Calculated properties

[r2SCAN+rVV10] Ga2O3 with an amorphous structure, reaction Ga-O + HF → Ga-F + H-O of one molecule with one Ga-O bond, bare site, one typical 1.9 Å bond, target Ga with 4 O neighbors, leaving O with 3 Ga neighbors, angles to the bond 101° and 137° (remark: a learned potential made the glass): net Bader charge of the gallium atom under attack = 1.93 e, net Bader charge on the departing O = -1.31 e
[harmonic transition-state theory on RPBE//rev-vdW-DF2] reaction AlH(CH3)2* → Al(CH3)2* + H* on Al-terminated Al3Ti(110) precovered with 3.6 N(CH3)2 per nm², simulation cell of 1.4 nm² in the surface plane (remark: the layer rearranges into a higher form than its reference, and a lower one may exist; any barrier to entering the layer is left out; only an estimate, as no saddle converged): base-10 logarithm of the reaction probability per incident gas molecule at 300 °C, if not blocked by the layer = -7.2